Computed values

compound; symmetry; method; remark; theoretical band gap [eV]
rhombohedral B4GeNTi4; R-3m, rhombohedral; GGA-PBEsol; -; 0.0
rhombohedral AlGaLiSbSn; R3m, rhombohedral; r2SCAN+rVV10; -; 0.3
orthorhombic O3TlY; Ibca, orthorhombic; an optimally tuned hybrid with spin-orbit coupling; -; 2.3
tetragonal Ga2Se5; I4/m, tetragonal; HSE; -; 2.4
Ba3Lu2In2O9; R3; HSE; -; 4.1
trigonal Al2C2Nd; P-3m1, trigonal; r²SCAN; 4f levels left out; 0.0
rhombohedral ordered GeTe0.75Se0.25; R3m, rhombohedral; HSE; without spin-orbit coupling; 0.1
orthorhombic GeSbScTe4; Pnma, orthorhombic; r²SCAN; -; 0.4
trigonal Ga2MgN2; P3m1, trigonal; HSE; -; 2.1
Sr2AuP; Fm-3m; HSE; -; 0.9
orthorhombic O3PdSr2; Immm, orthorhombic; r²SCAN; -; 0.6
B22P3Se4; P-3m1; HSE; -; 3.3
Al4GeSiAs4; P3m1; HSE; -; 0.5
trigonal GaSeSn; P-3m1, trigonal; rev-vdW-DF2; -; 0.0
orthorhombic MgB4 (magnesium tetraboride); Pnma, orthorhombic; HSE; -; 0.7
monoclinic As3CdGa3S2Zn; Cm, monoclinic; HSE; -; 1.5